| formula | system | method | remark | reacting H-Cl distance at the transition state [Å] | reacting Mo-O distance at the transition state [Å] | reacting O-H distance at the transition state (shortest of 3) [Å] | reacting O-H distance at the transition state (longest of 3) [Å] | reacting Mo-Cl distance at the transition state [Å] |
|---|---|---|---|---|---|---|---|---|
| a-SiO2 with an OH site density of 4.1 sites/nm² | reaction O-H* + MoCl5 → O-MoCl4* + HCl at a full inhibitor layer of tris(dimethylamino)(methyl)silane (bound by SiMe(NMe2)3 + H* → SiC5H15N2* + C2H7N; 1.4 per nm²), less one molecule per cell,, surface cell area 1.45 nm² | r²SCAN+rVV10 | one patch of a glass that a learned potential made; the slab has a lower form | 1.32 | 1.99 | 0.99 | 1.76 | 3.59 |